Crystal & Symmetry & System & Theory & Remark & Result \\
\hline
ZrTe5 & Cmcm & +1.5% uniaxial strain along [001] & DFT-LDA & - & energy difference ΔE with respect to the unstrained lattice 1.304 meV atom⁻¹; uniaxial tensile stress (negative in compression) 0.769 GPa \\
rutile SnO2 & P42/mnm & -1.5% biaxial strain in the (100) plane & AM05 & - & hole eff. mass (directional harmonic avg.) 1.603 m_e; energy difference ΔE with respect to the unstrained lattice 4.771 meV atom⁻¹; mean biaxial stress (tension positive) -3.995 GPa \\
Sc2Pd3Au4 & C2/m & - & PET-MAD-S 1.6 (machine-learned potential) & - & bulk modulus B 118 GPa \\
HfFe2 & Fd-3m & - & HISS & doubtful & atomic volume 15.3 A^3/atom \\
SrCaPb & Pnma & +1.2% shear strain between [010] and [001] & DFT-LDA & - & energy difference ΔE with respect to the unstrained lattice 0.380 meV atom⁻¹; τ 0.306 GPa \\
Zn2SnAs3 & Cm & Cm order & MACE-MPA-0 (machine-learned potential) & - & bulk modulus B 51 GPa \\
BaPdRhGe2 & F222 & at 1.5 GPa & DFT (PBEsol) & - & atomic volume 20.6 A^3/atom \\
MgYCu2 & Fm-3m & - & DFT (r2SCAN) & without LO-TO splitting & ω_max(Γ) 238 cm^-1 \\
ZrAuAl & Pnma & - & DFT (r2SCAN) & - & atomic volume 18.4 A^3/atom \\
Hf3Rh4Ni & P4/mmm & - & DFT (r2SCAN) & - & atomic volume 15.8 A^3/atom \\
GaAlPAs & Pmm2 & - & GFN1-xTB (tight binding) & - & atomic volume 22.2 A^3/atom \\
C7H5N3O6 & P-1 & - & DFT (r2SCAN) & doubtful & electron effective mass 4.42 m_e \\